formula	system	method	remark	smallest bonded O–Zr distance [angstrom]	distance from O to its farthest bonded Zr neighbor [angstrom]	bond length between surface O and adsorbate Si [angstrom]
bare, unpassivated ($\bar{1}$11) surface of the monoclinic polymorph of ZrO$_{2}$	surface O atom (bonded to 3 Zr, and to Si of the adsorbate; 0.2 Å below the adsorbate-free surface's top heavy atom) beside reacted Si2Cl6 (split into Cl4Si2 (on O and Zr) and 2 × Cl (on Zr)), at a coverage of 0.75/nm²	r2SCAN+rVV10	other products may be lower	2.25	2.52	1.64